Calculated properties

crystal & theory & result \\
\hline
In0.375Ga0.625P/GaAs on GaAs(001) & HSE06 with spin–orbit coupling & electron barrier from the first layer into the second -0.226 eV; hole barrier from the first layer into the second -0.421 eV; theoretical first layer's gap 1.95 eV; theoretical second layer's gap 1.30 eV \\
cubic InP(110) on a monoclinic ScTaO$_{4}$(110) substrate & r²SCAN+rVV10 with HSE06 band edges & valence offset (film less substrate) 2.91 eV; conduction offset (film less substrate) -1.50 eV \\
P63/mmc WSe2(0001) on P42/mnm TiO2(110) & r²SCAN+rVV10 with HSE06 band edges & valence offset (film less substrate) 2.64 eV; conduction offset (film less substrate) 0.682 eV \\
cubic CuI(110) grown on hexagonal MoTe$_{2}$(0001), fit 2 & r²SCAN+rVV10 & work of separation 0.200 J/m²; shortest distance across 3.87 Å; interface dipole -0.173 eV \\
tetragonal GeO$_{2}$(110) grown on orthorhombic Ba$_{3}$P$_{4}$(110) & r²SCAN+rVV10 & work of separation 1.10 J/m²; shortest distance across 2.59 Å \\
InAs0.625P0.375/AlP0.375Sb0.625 on InP(001) & HSE06 with spin–orbit coupling & electron barrier from the first layer into the second 0.766 eV; hole barrier from the first layer into the second -0.0796 eV; theoretical first layer's gap 0.697 eV; theoretical second layer's gap 1.38 eV \\
cubic Ra(100) grown on hexagonal Lu(10-10) & r²SCAN+rVV10 & work of separation 0.970 J/m²; shortest distance across 3.55 Å; contact potential -1.37 eV \\
cubic LaAlO$_{3}$(110) on an orthorhombic YBO$_{3}$(100) substrate & r²SCAN+rVV10 with HSE06 band edges & valence offset (film less substrate) 0.479 eV; conduction offset (film less substrate) -1.77 eV \\